Computed values

Calculations on NaAlPH in P6₃mc (2.5 GPa) with DFT (LDA) yield a volume of 15.6 Å³ per atom.

With hybrid DFT (HSE06), we obtain for Mg₂Sc₂N₂SO in I4/mmm a hole mass (harmonic mean over directions) of 0.377 m_e, a shear modulus (Hill average) of 111.5 GPa, a Young's modulus (Hill average) of 270.1 GPa, a highest zone-centre vibration of the computed cell of 572.3 cm⁻¹, a Poisson's ratio (Hill average) of 0.211 and a longitudinal speed of sound in a polycrystal of 9.164 km/s.